[r2SCAN+rVV10 with HSE06 band edges] tetragonal K2PdCl4(111)/cubic Si(100) heterointerface: valence offset (film less substrate) = -1.95 eV, conduction offset (film less substrate) = -0.0185 eV
[HSE06 with r2SCAN's spin-orbit shift] MgBr2/GeSe van der Waals heterostructure: calculated lower sheet's gap = 1.82 eV, calculated upper sheet's gap = 5.90 eV
[a dielectric-dependent hybrid + spin-orbit coupling] junction between SrZrO3 and La0.5Y0.5LuO3 on a (001) SrZr0.25Sn0.75O3 substrate: hole barrier from the first layer into the second = -1.00 eV, calculated first layer's gap = 5.91 eV, calculated second layer's gap = 6.44 eV
[r2SCAN+rVV10] Pmmn RuB2(001) on P-6m2 WC(10-10), fit 3: work of separation = 4.01 J/m², shortest distance across = 1.98 Å, contact potential = -1.80 eV
[r2SCAN with HSE06 band edges] Ni3Cu on amorphous SiO2 (remark: a learned potential made the glass; doubtful): hole barrier = 4.99 eV
[r2SCAN+rVV10] film of 3C-Ag(100) on cubic PbTiO3(100): shortest distance across = 2.43 Å, interface dipole = 0.504 eV
[a dielectric-dependent hybrid + spin-orbit coupling] junction between β-AlGaO3 and β-Al1.5Ga0.5O3 on a (001) β-AlGaO3 substrate (remark: this method failed a lab check: barrier for holes): hole barrier from the first layer into the second = 0.181 eV
[r2SCAN+rVV10] film of hexagonal close-packed Lu(10-10) on tetragonal ZnSnAs2(101) (remark: this method failed a lab check: work of separation): work of separation = 2.99 J/m²
[DFT (r2SCAN)] Sc3GeN2 in P63/mmc: strain at the best match to AlN(0001) that keeps its symmetry = 3.5 %, smallest cell that fits AlN(0001) within 2% = 109 Å², strain at the best simple match to AlN(0001) that keeps its symmetry = 3.5 %, strain at the best simple match to AlN(0001) = 3.5 %
[r2SCAN+rVV10 with HSE06 band edges] Sb2Te2Se/GaSe van der Waals heterostructure (remark: this method failed a lab check: barrier for holes): hole barrier from the lower sheet into the upper = -1.16 eV
[r2SCAN+rVV10] Pt(001) on HfO2(210) (polar orthorhombic hafnia structure) (remark: this method failed a lab check: a work of adhesion's change between two substrates): work of separation = 1.60 J/m², work of adhesion (at most twice the metal's surface energy) = 1.60 J/m², contact angle = 111 degrees
[r2SCAN+rVV10 with HSE06 band edges] P63/mmc Zr(0001) on F-43m SiGe(110) (remark: this method failed a lab check: a barrier's change between two metals on one substrate): electron barrier = 0.612 eV, hole barrier = 0.397 eV
[r2SCAN+rVV10] film of face-centered cubic Al(111) on rhombohedral YOF(0001): shortest distance across = 1.92 Å, interface dipole = 0.870 eV
[r2SCAN+rVV10] film of orthorhombic SiS2(110) on cubic KZnF3(100), lattice match 2: work of separation = 0.302 J/m², shortest distance across = 2.67 Å, interface dipole = -1.29 eV
[r2SCAN+rVV10] I4/mcm Co2B(101) on Fm-3m Cu(100), fit 2: work of separation = 3.72 J/m², shortest distance across = 2.06 Å, contact potential = -0.150 eV
[r2SCAN+rVV10 with HSE06 band edges] orthorhombic In4Te3(010)/cubic Th3P4(110) heterointerface: valence offset (film less substrate) = 0.674 eV, conduction offset (film less substrate) = 0.595 eV
[a dielectric-dependent hybrid + spin-orbit coupling] junction between KNbO3 and AgTaO3 on a (001) AgTaO3 substrate (remark: this method failed a lab check: barrier for electrons): electron barrier from the first layer into the second = 0.858 eV
[r2SCAN+rVV10] film of γ-Mg2GeO4(111) on columbite-type MgNb2O6(100): work of separation = 3.25 J/m², shortest distance across = 1.93 Å, interface dipole = -0.0306 eV
[r2SCAN+rVV10] P63/mmc Ti(0001) on R-3m Ba3As2O8(0001): shortest distance across = 2.17 Å, interface dipole = 4.76 eV
[r2SCAN+rVV10 with HSE06 band edges] orthorhombic Nd2S3(101)/cubic GaAs(110) heterointerface (remark: 4f levels left out): valence offset (film less substrate) = -0.643 eV, conduction offset (film less substrate) = -0.519 eV
[r2SCAN+rVV10] film of sillenite-type Bi12SiO20(100) on trigonal GeO2(10-11): shortest distance across = 1.72 Å
[r2SCAN+rVV10] film of MgCu2-type ZrW2(110) on B2 ThTe(110): work of separation = 3.07 J/m², shortest distance across = 2.68 Å, contact potential = 1.48 eV
[r2SCAN with HSE06 band edges] Ni3Sc on amorphous HfO2 (remark: a learned potential made the glass; doubtful): hole barrier = 4.00 eV
[r2SCAN+rVV10] film of cubic BaMoO3(100) on hexagonal PtSn(10-10), lattice match 2: work of separation = 1.31 J/m², shortest distance across = 2.21 Å, contact potential = -1.14 eV